Calculated properties

| Compound | Symmetry | System | Method | Remark | Result |
|---|---|---|---|---|---|
| reaction Ru(PhEt)(chd)* → Ru(chd)* + PhEt* on Ru(0001) precovered with 1.3 PhEt per nm² | - | 1.59 nm² cell, PhEt: ethylbenzene, chd: 1,3-cyclohexadiene | optB88-vdW//rev-vdW-DF2 | the same calculation in rev-vdW-DF2 missed its lab check on clean surfaces' barriers; the clean surface's value is doubtful; the saddle is mainly another motion than the bond's breaking | ΔEa,app (covered − clean), with gas-phase reference states 0.18 eV |
| amorphous InGaZnO4 (cooled at 3 K/ps) | - | Ga atom (bonded to 4 O and 1 H; to 4 O without the defect; 1.78 Å from the defect) at interstitial H (charge -1; as H on metal; nearest metals Zn at 1.7 Å, Ga at 1.8 Å, Ga at 3.0 Å, Zn at 3.3 Å and Ga at 3.3 Å) | LAK on r²SCAN geometries | such values missed their lab check; a learned potential made the glass; usually not the lowest form at this charge; includes a lasting rearrangement of the glass; the sign means little, as η is near 1 | nuclear quadrupole coupling constant C_Q of ⁷¹Ga -13.3 MHz |
| coincidence interface of Al3Sc(111) with Si-terminated 3C-SiC(111) | - | matched at 4:13 surface cells, rotated by 13.9°, SiC strained by 4.1% and 4.1% | PBEsol | not checked against measurements; an idealized interface; the partner is strained, as a thick film wouldn't be | work of cleavage in Al₃Sc, interfacial layer retained at the interface 2.42 J m-2 |
| amorphous In-Zn oxide (In:Zn = 1:3) | - | O atom (bonded to 1 In and 3 Zn; 3.40 Å from the defect) at interstitial H (charge -1; as H on metal; nearest metals Zn at 1.6 Å, Zn at 1.8 Å, Zn at 1.8 Å, Zn at 2.5 Å and Zn at 3.3 Å) | HSE06 on r²SCAN geometries | such values missed their lab check; a learned potential made the glass; usually not the lowest form at this charge | ¹⁷O C_Q 2.73 MHz |
| α-cristobalite SiO2(101) with 4.9 single silanols per nm² | - | etch step (*O)Si(OH)3 + HCOOH(g) → *OH + Si(OCHO)(OH)3(g) (HCOOH breaking the last Si-O back bond; once the site has reacted with 2 H2O), 1.63 nm² cell | r²SCAN+rVV10 | - | Si-O distance at the transition state (a bond that the reaction forms) 1.82 Å; O-H distance at the transition state (a bond that the reaction forms) 1.00 Å; scissile O–H bond length in the transition structure 1.81 Å; scissile Si–O bond length in the transition structure 1.94 Å |
| ligand substitution in water ([VOF₂(HF)(H₂O)₂]⁺ + HF ⇄ [VOF₂(HF)₂(H₂O)]⁺ + H₂O) | - | - | ωB97M-V/SMD//B3LYP-D4 with no outer waters | not checked against measurements, and ωB97M-V/SMD's mean absolute error on binding constants is 8.1 log units | logarithmic equilibrium constant log K at 25 °C -10.7; standard free energy of reaction (ΔG°_r, 25 °C) 61.2 kJ mol⁻¹ |
| reaction of the OH⁻ anion with Ge(SiH₃)₃–SiH₃ (model compound for SiGe) that cleaves the Ge–Si linkage in water | - | 3 further explicit waters, etchant at 1 mol/L, direct path with no adduct | ωB97M-V/C-PCM//B3LYP-D4 | this method missed its lab check; the change with temperature is unreliable; ωB97M-V's barriers for Ge and SiGe are far above those from measured etch rates | log₁₀(k_TST/s⁻¹) per bond (80 °C, [etchant] = 1 M) -7.8 |
| TiP-type hafnium phosphide | P6₃/mmc | - | RPBE//rev-vdW-DF2 | not checked against measurements | harmonic Gibbs free energy of formation at 200 °C from solid Hf and black phosphorus -1.255 eV per atom; harmonic Gibbs free energy of formation at 300 °C from solid Hf and black phosphorus -1.249 eV per atom; harmonic Gibbs free energy of formation at 400 °C from solid Hf and black phosphorus -1.244 eV per atom |
| gaseous OsF5 | - | name: osmium pentafluoride | ωB97M-V//ωB97X-D3(BJ) | - | cation energy change on optimisation from the neutral molecule's geometry -0.85 eV; energy change of the anion on relaxation from the neutral geometry -0.76 eV |
| AlN | P63mc | wurtzite structure, under a constant hydrostatic pressure of 4 GPa, in shear on (0001) along [1-100], other stresses relaxed, stress and strain counted from the hydrostatic state | r2SCAN | - | strain enthalpy ΔH at shear strain γ = 21% 154.3 meV/atom; strain enthalpy ΔH at shear strain γ = 24.5% 201.0 meV/atom; strain enthalpy ΔH at shear strain γ = 28% 249.6 meV/atom; strain enthalpy ΔH at shear strain γ = 31.5% 297.6 meV/atom |
| amorphous In-Ga-Zn oxide (In:Ga:Zn = 5:1:3) | - | O atom (bonded to 2 In and 1 Zn; to 2 In, 1 Ga and 1 Zn without the defect; 2.33 Å from the defect) at an O vacancy (charge +2; the missing O was bonded to 2 In and 1 Zn; nearest metals Zn at 2.0 Å, In at 2.4 Å, In at 2.5 Å, In at 3.4 Å and In at 3.5 Å) | LAK on r²SCAN geometries | such values missed their lab check; a learned potential made the glass | ¹⁷O C_Q 4.13 MHz |
| diamond cubic Si | Fd-3m | Se on Si's site, in its lowest form at each charge | DD-r²SCAN | - | isotropic elastic dipole in charge state 0 (positive for lattice expansion) 2.6 eV |
| surface reaction [Al(CH₃CH(CH₂)CH₃)F]_ad → [Al(CH₃CH(CH₂)CH₃)]_ad + F_ad on γ-TiAl(110) terminated by Al | - | - | rev-vdW-DF2 | - | stretched Al-F bond length in the TS geometry (bond breaking) 3.67 Å; ν‡ (magnitude of the imaginary frequency, fixed slab) 47 cm⁻¹; ZPVE correction to the forward barrier height 0.00 eV |
| disilicon dinitride oxide | Cmc2₁ | substitutional carbon on the nitrogen site (C_N), in its lowest form at each charge | DD-r²SCAN | not checked against measurements | (0/-) acceptor level above the valence band 3.68 eV; d(ET − EV)/dp, 0/-1 level 14 meV/GPa; ∂(E_CBM − ε(0/-1))/∂P 49 meV/GPa |
| monoclinic hafnium dioxide | P2₁/c | substitutional bromine on the oxygen site (Br_O), on the O site with 3 Hf neighbours at a mean 2.08 Å, net spin 0 μB at charge +1 and 1 μB at charge 0 | HISS | from an extrapolated curve; such barriers missed their lab check, and real ones can be far lower | classical e⁻ capture barrier (CCD curve crossing, q_initial = +1) 0.02 eV; electron capture barrier from Marcus theory (initial charge state +1) 0.03 eV |
| GeSi3 | P-4m2 | interstitial K, an ordered alloy | r2SCAN | may be far off, from a poor partition | Bader charge of the K atom in charge state +1 0.53 e |